DFT results

## RbNaZnTe₂ (C2/c)
AM05 results
heat of formation: -0.8 eV atom⁻¹